RuCoSnAl (P4mm, #99), at the lattice parameters of RuCoGaAl; revPBE; magnetic moment: 0.05 Bohr magnetons per atom
Ce$_3$Tl (Pm$\bar{3}$m, #221), +3% (001) biaxial strain; DFT-r2SCAN; magnetic moment: 1.24 Bohr magnetons per atom
Ni$_3$AlB$_6$O$_{15}$ (R3, #146); DFT-r2SCAN; magnetic moment: 0.12 Bohr magnetons per atom
dicobalt arsenide (P4/nmm, #129); DFT-PBEsol; magnetic moment: 0.26 Bohr magnetons per atom
B2 CoFe (Pm$\bar{3}$m, #221), under an applied pressure of 12 GPa; rSCAN; magnetic moment: 2.37 Bohr magnetons per atom; vs expt.: CoFe (Pm-3m) at ambient pressure: saturation moment per atom 2.5 μB (0 K)
VSe2, sheet; DFT-PBEsol; magnetic moment: 0.31 Bohr magnetons per atom
Pb2FeNbO6 (Fm-3m), at 5 GPa; DFT-PBEsol (remark: doubtful); magnetic moment: 0.44 Bohr magnetons per atom
MnCoP$_2$O$_7$ (C2, #5); DFT-r2SCAN; magnetic moment: 0.00 Bohr magnetons per atom